DFT results

Task: estimate the PBE+D3(BJ) result for TiZrS<sub>2</sub>Se<sub>2</sub> (P3m1, #156).
Answer: formation energy -1.37 eV/atom

Task: estimate the MS2 result for Li2HgGeO4 (C2221) (remark: doubtful: it includes the strain energy of another functional's geometry).
Answer: formation energy -1.53 eV/atom

Q: What does r²SCAN give for Cd3Pb3S5Se (P3m1)?
A: The formation energy is -0.61 eV/atom.

Task: estimate the GGA-PBE result for palladium nickel germanide (PdNiGe) (P6<sub>3</sub>/mmc, #194) (remark: doubtful: it includes the strain energy of another functional's geometry).
Answer: formation energy -0.20 eV/atom

Task: estimate the SevenNet-0 (machine-learned potential) result for Zr<sub>3</sub>GeO<sub>8</sub> (Cm, #8).
Answer: formation energy -2.87 eV/atom

Task: estimate the vdW-DF result for TaOS (Pmn2<sub>1</sub>, #31) (remark: doubtful: it includes the strain energy of another functional's geometry).
Answer: formation energy -1.77 eV/atom

Q: What does RPBE give for L12 LaPd<sub>3</sub> (Pm-3m, #221)?
A: The formation energy is -0.78 eV/atom.

Q: What does PBE+U give for calcium manganese oxide (CaMn<sub>3</sub>O<sub>7</sub>) (R-3, #148)?
A: The formation energy is -2.16 eV/atom.